| crystal | space group | case | method | remark | result |
|---|---|---|---|---|---|
| tungsten telluride (WTe$_2$) | - | nanosheet, +1% uniaxial strain in its plane, at right angles to a shortest lattice vector | WC | - | density of states within about 0.2 eV of the Fermi energy 0.176 states/eV per atom; elastic strain energy 1.443 meV per atom; σ$_{2D}$ (uniaxial, tensile positive) 1.099 N/m |
| orthorhombic ordered PbTe$_{0.25}$Se$_{0.25}$S$_{0.5}$ | Fmm2, No. 42 | - | PBE | doubtful | density of states within about 0.2 eV of the Fermi energy 0.010 states/eV per atom |
| tetragonal Ti$_2$CN | P4/mmm, No. 123 | +1% biaxial strain in the (100) plane | LAK | - | density of states within about 0.2 eV of the Fermi energy 0.304 states/eV per atom; Fermi velocity averaged over the Fermi surface 6.322 10⁵ m/s |
| cubic AlCNi$_3$ | Pm$\bar{3}$m, No. 221 | +1.5% uniaxial strain along [110] | PBEsol | - | density of states within about 0.2 eV of the Fermi energy 0.412 states/eV per atom; elastic strain energy 1.126 meV per atom; uniaxial tensile stress (negative in compression) 2.542 GPa |